[DFT (PBEsol)] FeTa6C3S6 (C2/m, #12): average distance from the Fe site to its 6 nearest neighbors = 2.270 Å